Calculated properties

When a substitutional barium impurity at the strontium site (Ba$_\text{Sr}$) in strontium copper chromium arsenide (SrCuCrAs$_2$) in #119 (site fraction 1/5) is calculated with r²SCAN+rVV10 (remark: doubtful: it includes the strain energy of another functional's geometry), the substitution energy is -0.2 eV.

We ran PET-MAD-S 1.6 (machine-learned potential) on a substitutional lanthanum impurity at the yttrium site (La$_\text{Y}$) in yttrium gold oxide (YAuO) in #129 (site fraction 1/8) and found that its substitution energy is 0.2 eV.

We ran r2SCAN meta-GGA on a substitutional antimony impurity at the silver site (Sb$_\text{Ag}$) in wurtzite-stannite Ag$_2$HgSnSe$_4$ (site fraction 1/8) (remark: doubtful) and found that its substitution energy is 1.2 eV.

We ran HSE06+D3(BJ) on a substitutional bromine impurity at the sulfur site (Br$_\text{S}$) (site 2 of 4) in niobium molybdenum vanadium sulfide (Nb$_2$MoVS$_8$) in #187 (site fraction 1/24) and found that its substitution energy is 1.1 eV.

When a substitutional iodine impurity at the selenium site (I$_\text{Se}$) (site 1 of 3) in ordered PtSSe$_{0.6}$Te$_{0.4}$ in #156 (site fraction 1/9) is calculated with rVV10, the substitution energy is 0.3 eV.

We ran MACE-MPA-0 (machine-learned potential) on a substitutional nickel impurity at the zinc site (Ni$_\text{Zn}$) in hafnium zinc indium nitride (Hf$_4$ZnInN$_2$) in #187 (site fraction 1/4) and found that its substitution energy is 0.3 eV.

When a substitutional gold impurity at the zinc site (Au$_\text{Zn}$) (site 2 of 5) in magnesium zinc telluride (MgZn$_5$Te$_6$) in #156 (site fraction 1/15) is calculated with r2SCAN meta-GGA, the substitution energy is 1.7 eV.

When a substitutional germanium impurity at the silicon site (Ge$_\text{Si}$) in LaV$_2$Si$_2$C in #123 (site fraction 1/8) is calculated with r2SCAN meta-GGA, the substitution energy is 0.0 eV.

When a substitutional sulfur impurity at the phosphorus site (S$_\text{P}$) (3-fold site) in yttrium nickel phosphide (Y$_2$Ni$_{12}$P$_7$) in #174 (site fraction 1/14) is calculated with r2SCAN meta-GGA, the substitution energy is 0.5 eV.

We ran HSE06 hybrid DFT on a substitutional titanium impurity at the gallium site (Ti$_\text{Ga}$) in lithium zinc gallium selenide (LiZn$_2$GaSe$_4$) in #121 (site fraction 1/4) and found that its substitution energy is -0.8 eV.

We ran PET-OMat-S (machine-learned potential) on a substitutional niobium impurity at the molybdenum site (Nb$_\text{Mo}$) in Mo$_2$CSi in #187 (site fraction 1/18) and found that its substitution energy is -0.2 eV.

We ran PET-OMat-S (machine-learned potential) on a substitutional vanadium impurity at the platinum site in PtN$_2$ (platinum dinitride) in #205 (site fraction 1/8) and found that its substitution energy is -1.3 eV.

We ran HSE06 hybrid DFT on a substitutional copper impurity at the gold site (Cu$_\text{Au}$) in Sr-Au-Ag compound SrAu$_3$Ag$_2$ in #191 (site fraction 1/18) and found that its substitution energy is 0.4 eV.

We ran PET-OMat-S (machine-learned potential) on a substitutional bismuth impurity at the tin site (Bi$_\text{Sn}$) (site 1 of 3) in ordered SnS$_{1.6}$Se$_{0.4}$ in #164 (site fraction 1/15) (remark: doubtful: it includes the strain energy of another functional's geometry) and found that its substitution energy is 1.1 eV.

We ran r2SCAN meta-GGA on Re substituting for Sn in herzenbergite (SnS) (1 in 16) and found that its substitution energy is 3.5 eV.

When a substitutional iridium impurity at the platinum site (Ir$_\text{Pt}$) in Rh-Pt-Al compound RhPt$_3$Al$_4$ in #146 (site fraction 1/12) is calculated with HSE06 hybrid DFT, the substitution energy is 0.6 eV.